{"compound": "tetragonal GaZnBaGe2", "space_group": "I-4m2", "method": "r2SCAN", "volume-specific absorption cross-section σ_abs/V of a small sphere in H₂O (400–700 nm) [μm²/μm³]": 11, "volume-specific absorption cross-section σ_abs/V of a small sphere in H₂O (700–1350 nm) [μm²/μm³]": 4.1}
{"compound": "tetragonal SnFeSc2C", "space_group": "P4/mmm", "method": "r2SCAN", "volume-specific absorption cross-section σ_abs/V of a small sphere in H₂O (400–700 nm) [μm²/μm³]": 14, "volume-specific absorption cross-section σ_abs/V of a small sphere in H₂O (700–1350 nm) [μm²/μm³]": 6.5}
{"compound": "tetragonal Al2AuSc3", "space_group": "P4/mmm", "method": "r2SCAN", "volume-specific absorption cross-section σ_abs/V of a small sphere in H₂O (400–700 nm) [μm²/μm³]": 18, "volume-specific absorption cross-section σ_abs/V of a small sphere in H₂O (700–1350 nm) [μm²/μm³]": 4.8}
{"compound": "orthorhombic AlPt5", "space_group": "Cmmm", "method": "r2SCAN", "volume-specific absorption cross-section σ_abs/V of a small sphere in H₂O (400–700 nm) [μm²/μm³]": 13, "volume-specific absorption cross-section σ_abs/V of a small sphere in H₂O (700–1350 nm) [μm²/μm³]": 3.4}
{"compound": "rhombohedral Pd9Sc2Ca", "space_group": "R-3m", "method": "r2SCAN", "volume-specific absorption cross-section σ_abs/V of a small sphere in H₂O (400–700 nm) [μm²/μm³]": 16, "volume-specific absorption cross-section σ_abs/V of a small sphere in H₂O (700–1350 nm) [μm²/μm³]": 4.4}
{"compound": "orthorhombic Ag3Cu2Pd3", "space_group": "Immm", "method": "r2SCAN", "volume-specific absorption cross-section σ_abs/V of a small sphere in H₂O (400–700 nm) [μm²/μm³]": 22, "volume-specific absorption cross-section σ_abs/V of a small sphere in H₂O (700–1350 nm) [μm²/μm³]": 5.1}
{"compound": "orthorhombic PdNiLa2Si4", "space_group": "Amm2", "method": "r2SCAN", "volume-specific absorption cross-section σ_abs/V of a small sphere in H₂O (400–700 nm) [μm²/μm³]": 17, "volume-specific absorption cross-section σ_abs/V of a small sphere in H₂O (700–1350 nm) [μm²/μm³]": 6.7}
{"compound": "orthorhombic NiHf4N2", "space_group": "Cmcm", "method": "r2SCAN", "volume-specific absorption cross-section σ_abs/V of a small sphere in H₂O (400–700 nm) [μm²/μm³]": 16, "volume-specific absorption cross-section σ_abs/V of a small sphere in H₂O (700–1350 nm) [μm²/μm³]": 6.2}